Calculated properties

1. As<sub>2</sub>Pd<sub>2</sub>Sr (I4/mmm): DFT (r2SCAN) formation energy -0.84 eV per atom